Compound & Space group & System & Method & Result \\
\hline
Cd2Hg2ZnS5 & R3m & -0.75% biaxial strain in the (0001) plane & r2SCAN+D4 & ΔE vs. the undeformed cell 0.809 meV per atom; average in-plane stress (σxx + σyy)/2 (tensile > 0) -0.716 GPa \\
monoclinic ordered AuIn₀.₅Al₀.₅SSe & C2, No. 5 & (010) in-plane biaxial strain of -3% & SevenNet-l3i5 (machine-learned potential) & ΔE vs. the undeformed cell 9.710 meV per atom; average in-plane stress (σxx + σyy)/2 (tensile > 0) -2.125 GPa \\
tetragonal Ga₂BAs₃ & I-4m2, No. 119 & (001) in-plane biaxial strain of +1.5% & PBEsol+D3(BJ) & ΔE vs. the undeformed cell 3.897 meV per atom; average in-plane stress (σxx + σyy)/2 (tensile > 0) 2.150 GPa \\
orthorhombic AgC₂N₃ & Pnma, No. 62 & (001) in-plane biaxial strain of +2% & DFT-PBEsol & ΔE vs. the undeformed cell 0.410 meV per atom; average in-plane stress (σxx + σyy)/2 (tensile > 0) 0.218 GPa \\
scheelite ScVO₄ & - & (001) in-plane biaxial strain of +1.5% & DFT-PBEsol & ΔE vs. the undeformed cell 4.665 meV per atom; average in-plane stress (σxx + σyy)/2 (tensile > 0) 4.694 GPa \\
D022 VNi3 & I4/mmm & +1.5% biaxial strain in the (001) plane & MEAM (force field) & ΔE vs. the undeformed cell 5.328 meV per atom; average in-plane stress (σxx + σyy)/2 (tensile > 0) 4.445 GPa \\
monoclinic ordered Ta₀.₂₅Nb₀.₇₅As₀.₅P₀.₅ & Cm, No. 8 & (001) in-plane biaxial strain of -3.6% & MACE-MPA-0 (machine-learned potential) & ΔE vs. the undeformed cell 49.25 meV per atom; average in-plane stress (σxx + σyy)/2 (tensile > 0) -13.55 GPa \\
orthorhombic ordered Sn₀.₅Si₀.₅O₂ & Cmmm, No. 65 & (001) in-plane biaxial strain of -1.5% & rigid-ion Morse (force field) & ΔE vs. the undeformed cell 7.152 meV per atom; average in-plane stress (σxx + σyy)/2 (tensile > 0) -7.705 GPa \\
tetragonal K₂CaCdSb₂ & P-4m2, No. 115 & +2.4% [100] uniaxial strain & PET-MAD-S 1.6 (machine-learned potential) & ΔE vs. the undeformed cell 2.488 meV per atom; uniaxial stress (tension positive) 0.958 GPa \\
trigonal Ga₂NAs & P3m1, No. 156 & (0001) in-plane biaxial strain of +1% & PET-MAD-S 1.6 (machine-learned potential) & ΔE vs. the undeformed cell 1.947 meV per atom; average in-plane stress (σxx + σyy)/2 (tensile > 0) 1.836 GPa \\
orthorhombic ordered Hg₀.₂₅Cd₀.₇₅O & Pmmm, No. 47 & +3% strain along [010], no Poisson relaxation & BEEF-vdW & ΔE vs. the undeformed cell 5.436 meV per atom; uniaxial stress (tension positive) 4.096 GPa \\
tetragonal Ag₂TeI₄ & I4/m, No. 87 & (100) in-plane biaxial strain of -0.8% & r2SCAN+D3(BJ)-ATM & ΔE vs. the undeformed cell 0.485 meV per atom; average in-plane stress (σxx + σyy)/2 (tensile > 0) -0.271 GPa \\